According to SevenNet-0+D3(BJ) (machine-learned potential), SrZnB2O5 in C2, monoclinic (remark: without LO-TO splitting) has a top optical phonon of 1317 cm-1. According to r2SCAN+D3(BJ), ordered GaTe0.5Se0.5 in R3m, rhombohedral (remark: doubtful) has a mean electron mass of 0.14 m_e. According to DFT-PBEsol, VIrPd in P63/mmc, hexagonal has a bulk modulus of 272 GPa. At the DFT-r2SCAN level, NbTi3C2 in Pm, monoclinic shows a mean distance from the Nb site to its 3 nearest neighbours of 2.172 Å.